DFT results

[PBEsol] Al2AsSb (P-4m2, #115), -1.2% uniaxial strain along [001]: lattice parameter along the a axis = 4.207 angstrom, lattice parameter c = 5.855 angstrom, volumetric mass density = 4.017 g/cm³, average nearest-neighbor distance = 2.532 angstrom, shortest As nearest-neighbour distance = 2.499 angstrom, distance from arsenic to the furthest atom in its first coordination sphere = 2.499 angstrom